Calculated properties

- a single Zn adatom at a close-packed step of Ta(110): transition-state theory on r2SCAN+rVV10 with PBEsol's prefactor (remark: this method missed its lab check on barriers; the program warned about an electronic state; the slab's magnetism may be an artefact) on-terrace surface-diffusion hopping rate per path at 25 °C 5.7e+08 s⁻¹, on-terrace surface-diffusion hopping rate per path at 100 °C 2.7e+09 s⁻¹, on-terrace surface-diffusion hopping rate per path at 250 °C 1.6e+10 s⁻¹, on-terrace surface-diffusion hopping rate per path at 400 °C 4.2e+10 s⁻¹
- MgO (Fm-3m), interstitial O, net spin 0 μB at charge 0 and 1 μB at charge -1: DFT-r2SCAN (remark: one charge is never the lowest (negative U)) generalised configuration coordinate offset ΔQ between the 0 and -1 charge states 1.89 amu^½ Å, max. atomic displacement, 0/-1 0.24 angstrom
- zinc-blende AlAs, Mn$_{i}$: DFT-r2SCAN Bader charge of the Mn atom in charge state +2 0.88 e, Bader charge of the Mn atom in charge state +1 0.53 e, Bader charge of the Mn atom in charge state 0 0.41 e
- a-InGaZnO (In:Ga:Zn = 3:2:1), O atom (neighbours Ga at 1.80 Å (which has 4 O), Ga at 1.89 Å (3 O), Zn at 1.94 Å (4 O); 3.0 Å from the defect) at an O vacancy (charge 0; the missing O was bonded to 1 In, 1 Ga and 1 Zn; nearest metals Zn at 1.5 Å, Ga at 1.7 Å, In at 2.5 Å, In at 3.1 Å and Ga at 3.4 Å): LAK on r2SCAN geometries (remark: such values missed their lab check; a learned potential made the glass) ¹⁷O C_Q 4.86 MHz, electric field gradient asymmetry parameter 0.36